{"formula": "amorphous InGaZnO4 cooled from the melt at 270 K/ps", "case": "Zn atom (neighbours O at 1.97, 1.98, 2.07 and 2.10 Å; nearest metal Ga at 2.83 Å; 4.38 Å from the defect) at an O vacancy (charge +1; the missing O was bonded to 1 In, 1 Ga and 2 Zn; nearest metals Ga at 1.6 Å, Zn at 2.1 Å, In at 2.3 Å, Zn at 2.7 Å and Ga at 3.4 Å)", "xc": "LAK on r2SCAN geometries", "remark": "not checked against measurements; a learned potential made the glass; the structure isn't a minimum in HSE06; the isotropic part lacks core polarization; this form is never the stable one in HSE06", "⁶⁷Zn isotropic hyperfine parameter A_iso [MHz]": 9.1, "principal ⁶⁷Zn HFCC (smallest in magnitude) [MHz]": 8.8, "intermediate-magnitude ⁶⁷Zn A-tensor principal component [MHz]": 9.2, "⁶⁷Zn hyperfine principal value (largest in magnitude) [MHz]": 9.4}
{"formula": "amorphous GaZnO_x (Ga/Zn = 1/2)", "case": "Zn atom (neighbours O at 1.94, 1.95, 2.01 and 2.09 Å; nearest metal Zn at 2.85 Å; 4.9 Å from the defect) at an O vacancy (charge +1; the missing O was bonded to 1 Ga and 2 Zn; nearest metals Ga at 1.9 Å, Zn at 2.2 Å, Zn at 2.3 Å, Zn at 3.3 Å and Zn at 3.4 Å)", "xc": "LAK on r2SCAN geometries", "remark": "not checked against measurements; a learned potential made the glass; the isotropic part lacks core polarization; this form is never the stable one in HSE06", "⁶⁷Zn isotropic hyperfine parameter A_iso [MHz]": 15.0, "principal ⁶⁷Zn HFCC (smallest in magnitude) [MHz]": 14.0, "intermediate-magnitude ⁶⁷Zn A-tensor principal component [MHz]": 14.4, "⁶⁷Zn hyperfine principal value (largest in magnitude) [MHz]": 16.7}